r2SCAN ΔSCF on r2SCAN+rVV10 geometries run on hydroxylated wurtzite ZnO(0001), with 5.6 bridging OH per nm², surface O atom (bonded to H and Zn, and to Ti of the adsorbate; 0.7 Å above the adsorbate-free surface's top heavy atom) beside the adsorbed product of the step O-H* + Ti(OiPr)4 → O-Ti(OiPr)3* + iPrOH, coverage 0.92 per nm² (remark: its lab check passed, but had no case like this; the slab has an unscreened polarization field; the product may have lower forms) finished: final-state (screening) part of the O 1s shift (relative to the substrate's own line) = 1.06 eV
PBEsol ΔSCF on HSE06 geometries run on SiO2-covered GaN(1-100), O atom (bonded to 1 Si at 1.65 Å and 2 Ga at 1.91 to 2.19 Å; 4.8 Å from the defect's centre; 0.8 Å into the amorphous SiO2 from the interface) at an N vacancy (charge +3; 3.4 Å into the GaN from the interface) in a stack (remark: atoms' shifts narrowly missed their lab check; one small model of the interface) finished: final-state (screening) part of the O 1s shift (relative to the mean line inside the amorphous SiO2 without the defect) = -1.51 eV
PBEsol ΔSCF on HSE06 geometries run on HfO2/SiO2 on Si(001), O atom (bonded to 3 Hf at 1.97 to 2.08 Å; 3.0 Å from the defect's centre; 0.6 Å into the amorphous HfO2 from the SiO2/HfO2 interface nearest the channel's upper face) at an O vacancy (charge +2; 1.6 Å into the amorphous HfO2 from the SiO2/HfO2 interface nearest the channel's upper face) in a stack (remark: atoms' shifts narrowly missed their lab check; one small model of the interface; includes a wider rearrangement of the stack; atoms move off their sites; the defect has rebonded away from its first site; a final state kept from drawing electrons into an empty level; without the defect, a final state kept from drawing electrons into an empty level) finished: final-state (screening) part of the O 1s shift (relative to the same atom without the defect) = 0.13 eV